Calculated properties

[r2SCAN+rVV10] RbAuSe (Pmma): electron density of states mass = 0.65 m_e, effective density of conduction states at 300 K = 1.3e+19 per cm³, distance to the next conduction band = 0.68 eV, hole mass = 0.42 m_e, hole density of states mass = 2.4 m_e, effective density of valence states at 300 K = 9.1e+19 per cm³
[r2SCAN+rVV10] La₁₀Ge₃Se₇ (C2/m): states at the Fermi level per eV per atom of its element (La 5d) = 0.54, states at the Fermi level per eV per atom of its element (La 4f) = 0.10, states at the Fermi level per eV per atom of its element (Ge 4s) = 0.003, states at the Fermi level per eV per atom of its element (Ge 4p) = 0.19, states at the Fermi level per eV per atom of its element (Se 4p) = 0.049
[r2SCAN] BaCaAs₂O₇ (P1̄): elastic constant (C45) = 1.7 GPa, elastic constant (C46) = 3.6 GPa, elastic constant (C56) = -8.5 GPa
[r2SCAN] Na₂(OH)Cl (P2₁/m): electron density of states mass = 0.45 m_e, effective density of conduction states at 300 K = 7.5e+18 per cm³, distance to the next conduction band = 2.79 eV, hole mass = 4.1 m_e, hole density of states mass = 8.1 m_e, effective density of valence states at 300 K = 5.8e+20 per cm³